DFT results

tantalum vanadium oxide TaVO<sub>5</sub> in No. 6, at 10 GPa; GW (G₀W₀@PBE); computed energy band gap: 2.24 eV
AgCd<sub>2</sub>CCl in No. 123; WC; computed energy band gap: 0.60 eV
Sb<sub>2</sub>O<sub>2</sub>BrI in No. 99; B3LYP; computed energy band gap: 2.40 eV
Li2Pb5 in P4/mbm; MS2; computed energy band gap: 0.00 eV